Calculations on an m-HfO2 (111) slab in vacuum (P21/c, 5 cation layers) (with 5 H2O taken up on each face per 49 Å² cell) with r2SCAN on r2SCAN+rVV10 geometries (remark: not checked against measurements; some molecules are loosely bound and turn easily; sensitive to the arrangement of H) yield a magnitude of the vacuum potential step across the slab of 0.01 eV.